Simulation summary

Calculations on the reaction RuO4 → RuO3* + O* at a full inhibitor layer of 3-hexyne (bound by hexyne → C6H9* + ½ H2; 2.8 per nm²), less one molecule per cell, on TiN (100), bare (1.78 nm² supercell, gas pressure 10 Pa) with transition-state theory on r2SCAN+rVV10 (remark: not checked against measurements; from a constrained structure, not a true saddle; its electronic state is in doubt; no saddle was found; with estimated vibrations) yield a log10 of the reaction probability per collision (250 °C) of 0.0.